Compound, Case, Theory, Remark, Quadrupole coupling C_Q of ¹¹⁵In [MHz], Field-gradient asymmetry η
InGaZnO4 with an amorphous structure, "In atom (bonded to 5 O at 2.05 to 2.27 Å), defect-free, quenched sample 6", r²SCAN, "such values missed their lab check, which had only other elements; a learned potential made the glass; the sign means little, as η is near 1", -209, 0.94